{"compound": "Ti₃Rh₂Au", "space_group": "P4/mmm", "method": "r²SCAN", "Drude plasma frequency [eV]": 3.98, "vF,rms [×10⁵ m/s]": 3.57, "ρ·λ [×10⁻¹⁶ Ω m²]": 12.1, "plasma frequency along the direction where it is lowest [eV]": 3.39, "largest principal plasma frequency [eV]": 4.25, "ρλ product along the best axis [×10⁻¹⁶ Ω m²]": 11.1}
{"compound": "Pd₃Zn₈", "space_group": "C2/m", "method": "r²SCAN", "Drude plasma frequency [eV]": 6.50, "vF,rms [×10⁵ m/s]": 9.71, "ρ·λ [×10⁻¹⁶ Ω m²]": 11.8, "plasma frequency along the direction where it is lowest [eV]": 5.22, "largest principal plasma frequency [eV]": 7.23, "ρλ product along the best axis [×10⁻¹⁶ Ω m²]": 9.75}
{"compound": "Sr₂AgIn₂", "space_group": "Amm2", "method": "r²SCAN", "Drude plasma frequency [eV]": 4.33, "vF,rms [×10⁵ m/s]": 6.89, "ρ·λ [×10⁻¹⁶ Ω m²]": 19.0, "plasma frequency along the direction where it is lowest [eV]": 2.69, "largest principal plasma frequency [eV]": 5.32, "ρλ product along the best axis [×10⁻¹⁶ Ω m²]": 14.0}
{"compound": "Na₂FePdO₄", "space_group": "P2/m", "method": "r2SCAN+U", "Drude plasma frequency [eV]": 0.41, "vF,rms [×10⁵ m/s]": 1.37, "ρ·λ [×10⁻¹⁶ Ω m²]": 444, "plasma frequency along the direction where it is lowest [eV]": 0.22, "largest principal plasma frequency [eV]": 0.49, "ρλ product along the best axis [×10⁻¹⁶ Ω m²]": 328}
{"compound": "MgNi₂P", "space_group": "Cmcm", "method": "r²SCAN", "Drude plasma frequency [eV]": 4.44, "vF,rms [×10⁵ m/s]": 4.37, "ρ·λ [×10⁻¹⁶ Ω m²]": 12.3, "plasma frequency along the direction where it is lowest [eV]": 4.10, "largest principal plasma frequency [eV]": 4.89, "ρλ product along the best axis [×10⁻¹⁶ Ω m²]": 10.2}
{"compound": "Ca2Cu2Zn3", "space_group": "C2/m", "method": "r²SCAN", "Drude plasma frequency [eV]": 5.49, "vF,rms [×10⁵ m/s]": 6.95, "ρ·λ [×10⁻¹⁶ Ω m²]": 12.4, "plasma frequency along the direction where it is lowest [eV]": 4.05, "largest principal plasma frequency [eV]": 6.28, "ρλ product along the best axis [×10⁻¹⁶ Ω m²]": 9.83}
{"compound": "Ba₃Pt₂Bi₃", "space_group": "Cmcm", "method": "r2SCAN+rVV10", "Drude plasma frequency [eV]": 2.41, "vF,rms [×10⁵ m/s]": 4.49, "ρ·λ [×10⁻¹⁶ Ω m²]": 39.4, "plasma frequency along the direction where it is lowest [eV]": 2.01, "largest principal plasma frequency [eV]": 2.90, "ρλ product along the best axis [×10⁻¹⁶ Ω m²]": 28.3}
{"compound": "Pd₆AgAu₅", "space_group": "P2/m", "method": "r²SCAN", "Drude plasma frequency [eV]": 5.91, "vF,rms [×10⁵ m/s]": 6.91, "ρ·λ [×10⁻¹⁶ Ω m²]": 10.8, "plasma frequency along the direction where it is lowest [eV]": 5.57, "largest principal plasma frequency [eV]": 6.28, "ρλ product along the best axis [×10⁻¹⁶ Ω m²]": 9.27}
{"compound": "Ba₃O", "space_group": "Cmme", "method": "r2SCAN+rVV10", "Drude plasma frequency [eV]": 1.53, "vF,rms [×10⁵ m/s]": 2.36, "ρ·λ [×10⁻¹⁶ Ω m²]": 54.4, "plasma frequency along the direction where it is lowest [eV]": 0.96, "largest principal plasma frequency [eV]": 2.06, "ρλ product along the best axis [×10⁻¹⁶ Ω m²]": 31.2}
{"compound": "SrMg₃Ag", "space_group": "P2₁/m", "method": "r²SCAN", "Drude plasma frequency [eV]": 4.44, "vF,rms [×10⁵ m/s]": 6.14, "ρ·λ [×10⁻¹⁶ Ω m²]": 16.9, "plasma frequency along the direction where it is lowest [eV]": 4.14, "largest principal plasma frequency [eV]": 4.96, "ρλ product along the best axis [×10⁻¹⁶ Ω m²]": 14.2}
{"compound": "Pt5AgZn4", "space_group": "P4/mmm", "method": "r²SCAN", "Drude plasma frequency [eV]": 7.11, "vF,rms [×10⁵ m/s]": 10.6, "ρ·λ [×10⁻¹⁶ Ω m²]": 10.8, "plasma frequency along the direction where it is lowest [eV]": 7.06, "largest principal plasma frequency [eV]": 7.13, "ρλ product along the best axis [×10⁻¹⁶ Ω m²]": 10.2}
{"compound": "La2NiPt3Zn4", "space_group": "P-4m2", "method": "r²SCAN", "Drude plasma frequency [eV]": 4.21, "vF,rms [×10⁵ m/s]": 5.54, "ρ·λ [×10⁻¹⁶ Ω m²]": 15.9, "plasma frequency along the direction where it is lowest [eV]": 3.74, "largest principal plasma frequency [eV]": 4.43, "ρλ product along the best axis [×10⁻¹⁶ Ω m²]": 14.2}